Simulation summary

PET-OMAD-S (machine-learned potential) predicts that Ti4GeN2 in Cmcm has a volume of 12.0 Å³ per atom.

DFT-HSE06 predicts that Cs3FeSe4 in I4/mmm (remark: not the ground state) has a net moment of 0.62 μB per atom.

GW (G0W0@r²SCAN) predicts that CdHg3Zn4Se8 in P3m1 has a computed smallest direct gap of 0.519 eV.

DFT-HSE06 predicts that Cu3AsS4 in Pmm2 (remark: doubtful: it includes the strain energy of another functional's geometry) has an energy relative to the I-42m order of 133.6 meV/atom.

PET-OMat-S+D3(BJ) (machine-learned potential) predicts that K2SiBr6 in I4/m (remark: without LO-TO splitting) has a top optical phonon of 339 cm⁻¹.

revTPSS gives Y3Ir2AgIn3 in P-62m (at 2 GPa) a volume of 20.9 Å³ per atom.

PET-OMat-S (machine-learned potential) gives GePb4C4Sn in I-4 a volume of 20.8 Å³ per atom.

SevenNet-0 (machine-learned potential) gives Cs2AuBi in Cmcm a bulk modulus of 13 GPa.

r²SCAN-L gives tau-MnAl in P4/mmm a density of states within about 0.2 eV of the Fermi level of 0.511 states/eV per atom, a mean Fermi velocity of 4.847 10⁵ m/s, a spin polarisation near the Fermi level of -38.85 % and a largest spin moment on one atom of 2.500 μB. In experiments on MnAl (τ, P4/mmm), the ordered moment is 1.94 μB (for Mn).

PBEsol+DMFT gives FeAlSi2 in Cmcm (+4.5% uniaxial strain along [001]) a largest lasting moment of a d shell in the paramagnet of 0.137 μB, a largest instantaneous moment of a d shell of 1.584 μB and a mass enhancement of the quasiparticles of 1.177.

DFT (LDA) predicts that C2H6I5SeTa in Cmc2_1 (remark: doubtful: it includes the strain energy of another functional's geometry) has an energy of formation of -0.43 eV per atom.

DFT-PBEsol gives Mg2AuInS4 in I-42m (+2% biaxial strain in the (001) plane) (remark: doubtful) a hole mass (harmonic mean over directions) of 0.489 m_e.

DFT-PBEsol predicts that Sr2LuBiO6 in C2/m (remark: doubtful) has a mean electron mass of 0.47 electron masses.

DFT-PBEsol gives Sm2NiZnO6 in C2/m a density of states within about 0.2 eV of the Fermi level of 1.320 states/eV per atom, a spin polarisation near the Fermi level of 99.97 % and a largest spin moment on one atom of 4.959 μB.

MACE-MPA-0 (machine-learned potential) gives MgBi4O8 in P-1 a shear modulus (Hill average) of 34.83 GPa, a Young's modulus (Hill average) of 90.84 GPa, a Poisson's ratio (Hill average) of 0.304, a longitudinal speed of sound in a polycrystal of 3.943 km/s, a transverse speed of sound in a polycrystal of 2.092 km/s and an elastic Debye temperature of 277.1 K.

HSE06+D3 gives C2H8CdI2N4O2 in P2_1/c a mean distance from the O site to its first shell of neighbours of 1.270 Å.

DFT-HSE06 gives AgCoF4 in Cmmm a net moment of 0.00 μB per atom.

DFT-r2SCAN predicts that CuNiSbS3 in P212121 (-1% biaxial strain in the (001) plane) has a hole mass (harmonic mean over directions) of 0.844 m_e, an energy relative to the unstrained cell of 1.219 meV/atom and a mean in-plane stress, positive in tension of -0.985 GPa.

mBEEF predicts that ScPdNS in P4/mmm has a reflectance at 589 nm of 51.31 %, a refractive index at 589 nm of 1.313, an extinction coefficient at 589 nm of 2.331, a refractive index at 193 nm of 1.867 and an extinction coefficient at 193 nm of 1.756.

DFT-r2SCAN gives AgInSTe in R3m (remark: doubtful) a mean Fermi velocity of 2.826 10⁵ m/s.

r²SCAN+rVV10 gives C7H7NO3Se in P-1 a computed band gap of 1.84 eV.

mBJ predicts that B7NP6 in I-4m2 (+3% biaxial strain in the (001) plane) has a hole mass (harmonic mean over directions) of 0.376 m_e.

DFT-PBEsol predicts that Sc3Ga in Pm-3m has a bulk modulus of 69 GPa.

HSE06+BSE gives zircon-type LuVO4 (remark: doubtful) a binding energy of the lowest direct exciton of 1.312 eV, an energy of the lowest bright exciton of 3.859 eV and a refractive index at 589 nm with excitons of 2.131.

DD-RSH-CAM gives C10H7Cl2NO3S in P-1 a computed smallest direct gap of 5.674 eV.

DFT-PBEsol gives CoNi2Ga in P4/mmm (-2% biaxial strain in the (001) plane) a density of states within about 0.2 eV of the Fermi level of 1.055 states/eV per atom, a mean Fermi velocity of 2.166 10⁵ m/s, a spin polarisation near the Fermi level of -56.97 %, a largest spin moment on one atom of 1.121 μB, an energy relative to the unstrained cell of 6.599 meV/atom and a mean in-plane stress, positive in tension of -5.248 GPa.

PET-OMAD-S (machine-learned potential) predicts that GaBAs2 in Cm has a volume of 17.8 Å³ per atom.

r²SCAN+D3(BJ)-ATM predicts that V2Pd2GeSi in Pmc21 (on the lattice of Ta2Pd2GeSi) has a net moment of 0.58 μB per atom.

DFT-r2SCAN predicts that Co3CuAl2 in P3m1 has a density of states within about 0.2 eV of the Fermi level of 0.461 states/eV per atom, a spin polarisation near the Fermi level of -25.64 % and a largest spin moment on one atom of 1.730 μB.

DFT-HSE06 gives Sn5SSe3Te in I4mm (-2% uniaxial strain along [001]) an energy relative to the unstrained cell of 3.005 meV/atom and a uniaxial stress, positive in tension of -1.802 GPa.

DFT (LDA) predicts that Sc2Au2Zn3 in C2/m has a density of states within about 0.2 eV of the Fermi level of 0.554 states/eV per atom.

DFT-PBEsol predicts that Cu2CdGeTe4 in I-42m (-1% uniaxial strain along [001]) has a volume of 27.8 Å³ per atom.